With r2SCAN+rVV10, we obtain for the etch step (*O)SiF3 + CF4(g) → *OCF3 + SiF4(g) (CF4 breaking the last Si-O back bond; once the site has reacted with 2 HF) on a-SiO₂ with 4.1 surface OH sites per nm² (reacting Si initially has nearest neighbors F at 1.56, 1.57 and 1.57 Å and O at 1.60 Å and loses its bond to the one at 1.60 Å, 1.45 nm² cell) (remark: not checked against measurements; a better way to the gas may need less; one patch of a glass that a learned potential made; one site of one small amorphous model; the surface is metastable, as it has a lower form) an energy required to desorb the volatile reaction product of 0.35 eV.